r2SCAN molecular dynamics predicts that the recoil ejection of Ga from the surface of GaN(0001) covered with ¾ F per top-layer Ga (Ga launched straight out along the surface normal, E_recoil = 15.05 eV, 3×Ga-N + 2×Ga-F bonds, 1.78 Å under the highest atom, A = 1.05 nm², T = 0 K, one run) has a force pulling the Ga back (at 8.36 fs) of 4.49 eV/Å, a force pulling the Ga back (at 17.52 fs) of 5.81 eV/Å, a force pulling the Ga back (at 26.14 fs) of 2.70 eV/Å, a force pulling the Ga back (at 37.35 fs) of 1.39 eV/Å, a force pulling the Ga back (at 49.13 fs) of 0.79 eV/Å and a force pulling the Ga back (at 59.23 fs) of 1.07 eV/Å.